Crystal; System; Functional; Remark; Result
α-Al2O3 (0001) (hydroxylated, bridging OH: 15.3 nm⁻²); "C atom (in C4H13AlNO; bonded to 3 H and C) of the adsorbed product of the step O-AlH2(NEtMe2)* + H2O → O-AlH(OH)(NEtMe2)* + H2 (earlier: AlH3(NEtMe2) binds at O-H and loses H as H2), surface concentration Γ = 0.73 nm⁻²"; PBEsol ΔSCF on r²SCAN+rVV10 geometries; "not checked against measurements; the product may have lower forms"; core-level C 1s binding-energy shift (relative to C bonded to 3 H and C in gaseous AlH3(NEtMe2)) -1.85 eV
α-cristobalite SiO2(101) with 4.9 single silanols per nm²; "C atom (in C7H9MgO3; bonded to H and 2 C; C-C 1.37 to 1.44 Å) of the adsorbed product of the step O-Mg(EtCp)* + O3 → O-Mg(EtCpO3)* (earlier: Mg(EtCp)2 binds at O-H and loses EtCp as EtCpH), coverage 0.61 per nm²"; PBEsol ΔSCF on r²SCAN+rVV10 geometries; "not checked against measurements; the product may have lower forms"; core-level C 1s binding-energy shift (relative to C bonded to H, 2 C and Mg in gaseous Mg(EtCp)2, C-C 1.42 Å, C-Mg 2.32 Å) 0.33 eV
uncovered (0001) face of ruthenium; "C atom (in C14H17Ru; bonded to H, 2 C and Ru, and to 2 Ru of the surface) of the adsorbed product of the step Ru(EtCp)2 → C14H17Ru* + H* (Ru(EtCp)2 dissociates at a C-H bond of an ethyl's CH3), surface concentration Γ = 0.99 nm⁻²"; RPBE ΔSCF on r²SCAN+rVV10 geometries; "not checked against measurements; the product may have lower forms"; core-level C 1s binding-energy shift (relative to C bonded to H, 2 C and Ru in gaseous Ru(EtCp)2, the lower in binding energy of 2 such, after adding the adsorbate-free surface's work function) 0.58 eV
chlorinated rutile TiO2(110), with 2.6 terminal Cl and 2.6 bridging Cl per nm²; C atom (bonded to 3 H and C) of intact adsorbed EtOH, surface concentration Γ = 0.87 nm⁻²; r²SCAN ΔSCF on r²SCAN+rVV10 geometries; not checked against measurements; "core-level C 1s binding-energy shift (relative to C bonded to 3 H and C in gaseous EtOH) 0.08 eV; initial-state part of the C 1s shift (relative to C bonded to 3 H and C in gaseous EtOH) 1.41 eV; final-state (screening) part of the C 1s shift (relative to C bonded to 3 H and C in gaseous EtOH) -1.33 eV"
TiN(111), with a full layer of NH in the places of the next N; C atom (bonded to O and 2 C, and to Ti of the surface) of intact adsorbed hexafluoroacetylacetone (enol), coverage 1.08 per nm²; r²SCAN ΔSCF on r²SCAN+rVV10 geometries; "not checked against measurements; an idealized termination; a bond of the surface opens"; "core-level C 1s binding-energy shift (relative to C bonded to O and 2 C in gaseous Hhfac, 1.31, 1.36 and 1.52 Å from its heavy neighbours, after adding the adsorbate-free surface's work function) -6.23 eV; initial-state part of the C 1s shift (relative to C bonded to O and 2 C in gaseous Hhfac, 1.31, 1.36 and 1.52 Å from its heavy neighbours, after adding the adsorbate-free surface's work function) -4.14 eV; final-state (screening) part of the C 1s shift (relative to C bonded to O and 2 C in gaseous Hhfac, 1.31, 1.36 and 1.52 Å from its heavy neighbours, after adding the adsorbate-free surface's work function) -2.09 eV"
clean (-111) face of ZrO2 in the monoclinic phase; "C atom (bonded to H, 2 C and Ru; one of 7 alike) of intact adsorbed Ru(EtCp)2, surface concentration Γ = 0.75 nm⁻²"; PBEsol ΔSCF on r²SCAN+rVV10 geometries; not checked against measurements; core-level C 1s binding-energy shift (relative to C bonded to H, 2 C and Ru in gaseous Ru(EtCp)2, a mean over 7 such atoms) 0.12 eV
(-111)-oriented monoclinic HfO2 after surface hydroxylation (2.3 × 10¹⁴ terminal and 2.3 × 10¹⁴ bridging OH groups/cm²); "C atom (in C4H12N2Sn; bonded to 3 H and N; one of 4 alike) of the adsorbed product of the step O-H* + O-Sn(NMe2)3* → (O)2Sn(NMe2)2* + HNMe2 (earlier: Sn(NMe2)4 binds at O-H and loses NMe2 as HNMe2), surface concentration Γ = 0.76 nm⁻²"; HSE06 ΔSCF on r²SCAN+rVV10 geometries; "not checked against measurements; the product may have lower forms"; core-level C 1s binding-energy shift (relative to C bonded to 3 H and N in gaseous Sn(NMe2)4) -0.35 eV
bare Mo(110); "C atom (in C8H20N2Si; bonded to 2 H, N and C; C-N 1.46 Å, C-C 1.52 Å; one of 2 alike) of reacted SiH2(NEt2)2 (split into C8H21N2Si (on Mo) and H (on Mo)), coverage 0.65 per nm²"; RPBE ΔSCF on r²SCAN+rVV10 geometries; "not checked against measurements; other products may be lower"; core-level C 1s binding-energy shift (relative to C bonded to 2 H, N and C in gaseous SiH2(NEt2)2, after adding the adsorbate-free surface's work function) -0.99 eV
uncovered (111) face of rhodium; "C atom (in CH3S; bonded to 3 H and S) of reacted MeSH (split into CH3S (on Rh) and H (on Rh)), surface concentration Γ = 1.01 nm⁻²"; r²SCAN ΔSCF on r²SCAN+rVV10 geometries; "not checked against measurements; other products may be lower"; "core-level C 1s binding-energy shift (relative to C bonded to 3 H and S in gaseous MeSH, after adding the adsorbate-free surface's work function) -1.52 eV; initial-state part of the C 1s shift (relative to C bonded to 3 H and S in gaseous MeSH, after adding the adsorbate-free surface's work function) 1.41 eV; final-state (screening) part of the C 1s shift (relative to C bonded to 3 H and S in gaseous MeSH, after adding the adsorbate-free surface's work function) -2.93 eV"
uncovered (111) face of copper; C atom (bonded to 3 H and Al) of intact adsorbed AlMe, surface concentration Γ = 1.14 nm⁻²; PBEsol ΔSCF on r²SCAN+rVV10 geometries; "not checked against measurements; the hole is probably overscreened in this small cell"; core-level C 1s binding-energy shift (relative to C bonded to 3 H and Al in gaseous AlMe, after adding the adsorbate-free surface's work function) -0.79 eV
diamond (C); O on a lattice site paired with S on a lattice site, charge +2, atom: C with 3 C at 1.51 to 1.54 Å and 1 O at 1.52 Å, 1.5 Å from the defect; r²SCAN ΔSCF; "such values missed their lab check; one k-point can split like atoms by about 0.3 eV"; "core-level C 1s binding-energy shift (relative to the perfect crystal) 3.52 eV; initial-state part of the C 1s shift (relative to the perfect crystal) 3.55 eV; final-state (screening) part of the C 1s shift (relative to the perfect crystal) -0.03 eV"
clean (100) surface of germanium with p(2×2) ordering of buckled dimers; "C atom (bonded to H, C and N; C-C 1.36 Å, C-N 1.38 Å) of intact adsorbed pyrrole, surface concentration Γ = 0.78 nm⁻²"; PBEsol ΔSCF on r²SCAN+rVV10 geometries; "not checked against measurements; less sure, as electrons probably drifted into a level that the hole pulls down"; core-level C 1s binding-energy shift (relative to C bonded to H, N and C in gaseous pyrrole) -0.49 eV
a-InGaZnO4 with OH coverage of 6.9 nm⁻²; "C atom (in C2H5Ga; bonded to 2 H, C and Ga) of the adsorbed product of the step O-H* + O-GaEt2* → (O)2GaEt* + C2H6 (earlier: GaEt3 binds at O-H and loses Et as C2H6), surface concentration Γ = 0.86 nm⁻²"; r²SCAN ΔSCF on r²SCAN+rVV10 geometries; "not checked against measurements; one small patch, and a learned potential made the glass; the surface is metastable, as it has a lower form; the product may have lower forms"; "core-level C 1s binding-energy shift (relative to C bonded to 2 H, C and Ga in gaseous GaEt3) -0.75 eV; initial-state part of the C 1s shift (relative to C bonded to 2 H, C and Ga in gaseous GaEt3) 0.20 eV; final-state (screening) part of the C 1s shift (relative to C bonded to 2 H, C and Ga in gaseous GaEt3) -0.95 eV"
clean β-Si3N4(10-10) surface; "C atom (bonded to 3 H and N; one of 2 alike) of intact adsorbed HNMe2, surface concentration Γ = 0.76 nm⁻²"; PBEsol ΔSCF on r²SCAN+rVV10 geometries; "not checked against measurements; a bond of the surface opens"; core-level C 1s binding-energy shift (relative to C bonded to 3 H and N in gaseous HNMe2) 1.27 eV
uncovered (0001) face of cobalt; "C atom (bonded to 2 H, C and Al; C-C 1.53 Å, C-Al 1.98 Å) of intact adsorbed AlEt3, surface concentration Γ = 1.19 nm⁻²"; RPBE ΔSCF on r²SCAN+rVV10 geometries; "not checked against measurements; partly dissociated, with a bond stretched by over 18%; at best metastable, as a reacted form is lower"; core-level C 1s binding-energy shift (relative to C bonded to 2 H, C and Al in gaseous AlEt3, after adding the adsorbate-free surface's work function) -1.12 eV
bare 2×2 adatom–rest-atom reconstructed (111) face of Si; "C atom (in CO; bonded to O, and to 2 Si of the surface) of reacted CO (inserted into a surface Si-Si bond), surface concentration Γ = 0.65 nm⁻²"; r²SCAN ΔSCF on r²SCAN+rVV10 geometries; "not checked against measurements; the real surface's full reconstruction is left out; other products may be lower; less sure, as electrons probably drifted into a level that the hole pulls down"; "core-level C 1s binding-energy shift (relative to C bonded to O in gaseous CO) -5.93 eV; final-state (screening) part of the C 1s shift (relative to C bonded to O in gaseous CO) -5.89 eV"
bixbyite In2O3 exposing an adsorbate-free (111) plane; "C atom (bonded to 3 H and C; 1.5 Å above the adsorbate-free surface's top heavy atom) of intact adsorbed Hf(NEtMe)4, surface concentration Γ = 0.56 nm⁻²"; r²SCAN ΔSCF on r²SCAN+rVV10 geometries; not checked against measurements; "core-level C 1s binding-energy shift (relative to C bonded to 3 H and C in gaseous Hf(NEtMe)4) 0.35 eV; initial-state part of the C 1s shift (relative to C bonded to 3 H and C in gaseous Hf(NEtMe)4) 1.68 eV; final-state (screening) part of the C 1s shift (relative to C bonded to 3 H and C in gaseous Hf(NEtMe)4) -1.33 eV"
clean (010)-oriented NiSi surface (Pnma convention, b shorter than a and c); C atom (bonded to H, O and 2 C) of intact adsorbed AlMe2(OiPr), surface concentration Γ = 0.44 nm⁻²; PBEsol ΔSCF on r²SCAN+rVV10 geometries; "not checked against measurements; the thin slab distorts; the surface is metastable, as it has a lower form; at best metastable, as a reacted form is lower"; core-level C 1s binding-energy shift (relative to C bonded to H, O and 2 C in gaseous AlMe2(OiPr), after adding the adsorbate-free surface's work function) -0.54 eV
nitrided SiO2 on the polar faces of 4H-SiC; "C atom (bonded to 1 H at 1.09 Å and 3 Si at 1.99 to 2.02 Å; 2.9 Å from the defect's centre; 0.9 Å into the amorphous SiO2 from the interface at the Si face (0001) of 4H-SiC) at interstitial H (charge -1; 0.7 Å into the amorphous SiO2 from the interface at the Si face (0001) of 4H-SiC) in a stack"; PBEsol ΔSCF on HSE06 geometries; "atoms' shifts narrowly missed their lab check; one small model of the interface"; "core-level C 1s binding-energy shift (relative to the same atom without the defect) -1.09 eV; initial-state part of the C 1s shift (relative to the same atom without the defect) -1.26 eV; final-state (screening) part of the C 1s shift (relative to the same atom without the defect) 0.17 eV"